{"compound": "CaLa₂HfP₄", "space_group": "P2/m, No. 10", "method": "DFT (r2SCAN)", "volume [A^3/atom]": 24.1}
{"compound": "LiSbOS", "space_group": "Pca2₁, No. 29", "method": "r2SCAN+rVV10", "volume [A^3/atom]": 18.5}
{"compound": "Sr₂AmNbO₆", "space_group": "P2₁/c, No. 14", "method": "DFT (r2SCAN)", "volume [A^3/atom]": 14.6}
{"compound": "Ca₅Sn₃Br₁₆", "space_group": "Cm, No. 8", "method": "r2SCAN+rVV10", "volume [A^3/atom]": 34.0}
{"compound": "Nb₃SiN", "space_group": "Cmcm, No. 63", "method": "DFT (r2SCAN)", "volume [A^3/atom]": 14.1}
{"compound": "CdRhNpO₆", "space_group": "P3̄1c, No. 163", "method": "DFT (r2SCAN)", "volume [A^3/atom]": 13.1}
{"compound": "AgCo₂GaF₈", "space_group": "C2/m, No. 12", "method": "r2SCAN+U", "volume [A^3/atom]": 12.6}
{"compound": "GdInSe₂", "space_group": "R3̄m, No. 166", "method": "r2SCAN+rVV10", "volume [A^3/atom]": 28.5}
{"compound": "Ba₂LaTeO₆", "space_group": "C2/m, No. 12", "method": "DFT (r2SCAN)", "volume [A^3/atom]": 16.7}
{"compound": "La₃Ni₃Sn", "space_group": "P6₃/m, No. 176", "method": "DFT (r2SCAN)", "volume [A^3/atom]": 24.5}
{"compound": "Sr₄Ni₃C₅", "space_group": "C2/m, No. 12", "method": "DFT (r2SCAN)", "volume [A^3/atom]": 17.7}
{"compound": "ScCr₆GaGe₅", "space_group": "Pm, No. 6", "method": "DFT (r2SCAN)", "volume [A^3/atom]": 15.3}
{"compound": "Ba₄GeSb", "space_group": "C2/c, No. 15", "method": "DFT (r2SCAN)", "volume [A^3/atom]": 44.5}
{"compound": "BaSrLaBiO₆", "space_group": "Pc, No. 7", "method": "DFT (r2SCAN)", "volume [A^3/atom]": 16.4}
{"compound": "SrZnIn", "space_group": "C2/m", "method": "DFT (r2SCAN)", "volume [A^3/atom]": 26.6}
{"compound": "RbGeIO₆", "space_group": "P312, No. 149", "method": "DFT (r2SCAN)", "volume [A^3/atom]": 15.7}